{"formula": "Cu", "sg": "Fm-3m", "case": "Al on Cu's site", "xc": "DFT-r2SCAN", "remark": "the same calculation in PBEsol missed its lab check", "relaxation volume [Å³]": 2.7, "slope of the formation energy with tensile biaxial strain in the (111) plane [meV/%]": -35, "slope of the formation energy with tensile strain under uniaxial stress along [100] [meV/%]": -5}
{"formula": "hexagonal La2O3", "case": "oxygen-oxygen pair (O_i–O_i), most stable geometry for each charge state", "xc": "DD-r²SCAN", "remark": "not checked against measurements", "relaxation volume (charge -4, Fermi level at the valence band top) [Å³]": 30.5, "relaxation volume (charge -4, Fermi level at the conduction band bottom) [Å³]": 28.5, "slope of the formation energy with tensile biaxial strain in the (001) plane (charge -4, Fermi level at the valence band top) [meV/%]": -324, "slope of the formation energy with tensile strain under uniaxial stress along [100] (charge -4, Fermi level at the valence band top, minimum over orientations) [meV/%]": -100, "slope of the formation energy with tensile strain under uniaxial stress along [100] (charge -4, Fermi level at the valence band top, maximum over orientations) [meV/%]": 13}
{"formula": "theta-Al2Cu", "sg": "I4/mcm, No. 140", "case": "scandium incorporated on the aluminum sublattice (Sc_Al)", "xc": "DFT-r2SCAN", "remark": "not checked against measurements", "relaxation volume [Å³]": 7.2, "slope of the formation energy with tensile biaxial strain in the (001) plane [meV/%]": 10, "slope of the formation energy with tensile strain under uniaxial stress along [100] [meV/%]": 3}
{"formula": "orthorhombic Si2Zr", "sg": "Cmcm, No. 63", "case": "platinum incorporated on the silicon sublattice (Pt_Si), Si site, Wyckoff 4c, nearest neighbor Si, d_NN = 2.60 Å", "xc": "DFT-r2SCAN", "relaxation volume (216-site supercell) [Å³]": 1.7, "distance from the defect atom to the nearest Si atom [Å]": 2.53, "Bader charge of the Pt defect atom [e]": -1.34}
{"formula": "α-Ti", "sg": "P63/mmc", "case": "Re on Ti's site next to a vacancy of Ti, in the lowest form on its migration path", "xc": "RPBE", "remark": "a rival form or path lies close; the same calculation in PBEsol missed its lab check", "relaxation volume [Å³]": -11.7}
{"formula": "fcc Ir", "sg": "Fm-3m", "case": "Sn on Ir's site next to a vacancy of Ir, in the lowest form on its migration path", "xc": "DFT-r2SCAN", "remark": "the same calculation in PBEsol missed its lab check", "relaxation volume [Å³]": -0.4}
{"formula": "diamond-cubic Ge", "sg": "Fd-3m, No. 227", "case": "hydrogen-hydrogen pair (H_i–H_i), most stable geometry for each charge state", "xc": "DD-r²SCAN", "relaxation volume (charge 0) [Å³]": 6.5, "slope of the formation energy with tensile biaxial strain in the (001) plane (charge 0, minimum over orientations) [meV/%]": -42, "slope of the formation energy with tensile biaxial strain in the (001) plane (charge 0, maximum over orientations) [meV/%]": -38, "slope of the formation energy with tensile strain under uniaxial stress along [110] (charge 0, minimum over orientations) [meV/%]": -20, "slope of the formation energy with tensile strain under uniaxial stress along [110] (charge 0, maximum over orientations) [meV/%]": -18}
{"formula": "w-AlN", "case": "oxygen-silicon pair (O_N–Si_Al), most stable geometry for each charge state", "xc": "DFT-r2SCAN", "remark": "not checked against measurements", "relaxation volume (charge 0) [Å³]": 2.5, "slope of the formation energy with tensile biaxial strain in the (001) plane (charge 0) [meV/%]": -52, "slope of the formation energy with tensile strain under uniaxial stress along [100] (charge 0, minimum over orientations) [meV/%]": -49, "slope of the formation energy with tensile strain under uniaxial stress along [100] (charge 0, maximum over orientations) [meV/%]": 42}
{"formula": "cubic CoSi2", "sg": "Fm-3m, No. 225", "case": "tin incorporated on the silicon sublattice (Sn_Si)", "xc": "DFT-r2SCAN", "relaxation volume (192-site supercell) [Å³]": 10.6, "distance from the defect atom to the nearest Co atom [Å]": 2.43, "Bader charge of the Sn defect atom [e]": 0.59}
{"formula": "TiN", "sg": "Fm-3m", "case": "I trapped at a vacancy of N, I next to 6 Ti and 12 N", "xc": "DFT-r2SCAN", "remark": "rough, from a coarse k-mesh", "relaxation volume [Å³]": 24.3}
{"formula": "rhombohedral CaSi2", "sg": "R-3m, No. 166", "case": "antisite calcium on the silicon sublattice (Ca_Si), site symmetry 3m, multiplicity 6, most stable structure found", "xc": "DFT-r2SCAN", "relaxation volume (96-site supercell) [Å³]": 17.4, "Bader charge of the antisite Ca atom [e]": 1.15}
{"formula": "4H-SiC", "sg": "P63mc", "case": "Co on Si's site, in its lowest form at each charge", "xc": "HSEsol", "remark": "not checked against measurements", "relaxation volume (charge 0) [Å³]": 0.9, "slope of the formation energy with tensile biaxial strain in the (001) plane (charge 0) [meV/%]": 53, "slope of the formation energy with tensile strain under uniaxial stress along [100] (charge 0) [meV/%]": 21}
{"formula": "orthorhombic Ru2Si", "sg": "Pnma, No. 62", "case": "antisite ruthenium on the silicon sublattice (Ru_Si)", "xc": "DFT-r2SCAN", "relaxation volume (192-site supercell) [Å³]": 3.1, "distance from the defect atom to the nearest Ru atom [Å]": 2.47, "displacement of the Ru defect atom from the center of its site [Å]": 0.13, "Bader charge of the Ru defect atom [e]": 0.07}
{"formula": "monoclinic O2Zr", "sg": "P2_1/c, No. 14", "case": "sodium interstitial (Na_i), at the energy minimum of the migration path", "xc": "DFT-PBEsol", "remark": "a rival form or path lies close; not checked against measurements", "relaxation volume (charge +1, Fermi level at the valence band top) [Å³]": 8.4, "relaxation volume (charge +1, Fermi level at the conduction band bottom) [Å³]": 9.4}
{"formula": "zircon-type HfO4Si", "case": "titanium incorporated on the hafnium sublattice (Ti_Hf), most stable geometry for each charge state", "xc": "DFT-r2SCAN", "remark": "not checked against measurements", "relaxation volume (charge 0) [Å³]": -6.3, "slope of the formation energy with tensile biaxial strain in the (001) plane (charge 0) [meV/%]": 143, "slope of the formation energy with tensile strain under uniaxial stress along [100] (charge 0) [meV/%]": 68}
{"formula": "monoclinic GaInO4Zn", "sg": "P2/m, No. 10", "case": "antisite zinc on the indium sublattice (Zn_In), cation-ordered cell, minimum-energy defect configuration for every charge state", "xc": "HSEsol", "remark": "not checked against measurements", "relaxation volume (charge +1, Fermi level at the valence band top) [Å³]": -2.9, "relaxation volume (charge +1, Fermi level at the conduction band bottom) [Å³]": 0.7}